DFT results

PBEsol gives trigonal Y2InGa3N6 in #157 a density ρ of 5.732 g/cc, a ⟨dNN⟩ of 2.009 angstrom, a lattice constant a of 5.946 angstrom, a unit cell dimension c of 5.544 angstrom, an average bond length from In to its 4 closest atoms of 2.113 angstrom and an average bond length from Y to its 4 closest atoms of 2.200 angstrom.
PBEsol gives hexagonal W3Pd3SiGe2 in #174 a density ρ of 13.05 g/cc, a ⟨dNN⟩ of 2.460 angstrom, a lattice constant a of 6.231 angstrom, a unit cell dimension c of 3.953 angstrom, an average bond length from Ge to its 3 closest atoms of 2.449 angstrom and an average bond length from Si to its 3 closest atoms of 2.350 angstrom.